DFT results

crystal & space group & theory & result \\
\hline
La2RhB10 & Pbam & r²SCAN & ρλ product along the least favorable axis 32.0 ×10⁻¹⁶ Ω m² \\
Tl2Zn2CrSe4 & C2/m & r²SCAN+rVV10 shifted to the HSE06 gap & n (E ∥ b, λ = 589 nm) 3.02; refractive index at 589 nm at 28° to the c axis 3.07; principal refractive index at 589 nm (45° from a) 3.31 \\
Y8Ge3SeS4 & R-3m, #166 & r²SCAN & enthalpy of formation -1.85 eV atom⁻¹ \\
CeRh2B2C & I4/mmm, #139 & r²SCAN & ρλ product along the least favorable axis 45.0 ×10⁻¹⁶ Ω m² \\
MnIrCuGa & F-43m, #216 & r²SCAN & imaginary part of the interband dielectric function at 0.5 eV 42; imaginary part of the interband dielectric function at 0.75 eV 31; imaginary part of the interband dielectric function at 1 eV 34; imaginary part of the interband dielectric function at 1.25 eV 35; imaginary part of the interband dielectric function at 1.5 eV 26; imaginary part of the interband dielectric function at 2 eV 25 \\
MgCrSi4O10 & P4/ncc, #130 & r²SCAN+U shifted to the HSE06 gap & refractive index n (λ → ∞) 1.62; ε∞ 2.61; refractive index at a wavelength of 589 nm 1.63; double refraction at long wavelengths 0.003; birefringence at a wavelength of 589 nm 0.005; Abbe number 62 \\
Sr2GaAlS5 & Cmc21 & r²SCAN & hydrostatic pressure coefficient of the energy gap -9.2 meV/GPa; calculated volumetric deformation potential of the energy gap 0.48 eV; calculated direct band gap deformation potential ∂Eg,dir/∂ln V 0.56 eV; modulus of hydrostatic compression 51.4 GPa \\
HfNiCuAl & F-43m, #216 & r²SCAN & occupation n_5d per Hf atom 3.4; Hf 5d-band center vs. EF (occupied states) -2.79 eV; occupation n_3d per Ni atom 8.8; Ni 3d-band center vs. EF (occupied states) -2.07 eV; occupation n_3d per Cu atom 9.7; Cu 3d-band center vs. EF (occupied states) -3.72 eV \\